Simulation summary

According to r2SCAN ΔSCF, Mg incorporated on the Si sublattice next to Be incorporated on the Si sublattice in 4H-SiC (4H polytype, charge -2, on the Si site with 4 C at 1.88 to 1.89 Å, atom: Mg with 4 C at 2.07 to 2.18 Å, part of the defect) (remark: such values missed their lab check, which had only other elements; the ground state's spin is unsure; the frozen core may make Mg's shifts 10 to 20% too large) has an initial-state part of the Mg 2p shift (relative to Mg on Si's site at charge -2) of 0.75 eV.